With MS0, we obtain for TiNb5Ta2C6 in Amm2 (remark: doubtful: it includes the strain energy of another functional's geometry) an energy of mixing from Ti3TaC3 and Nb3TaC3 in the Cmcm structure of -5.426 meV/atom.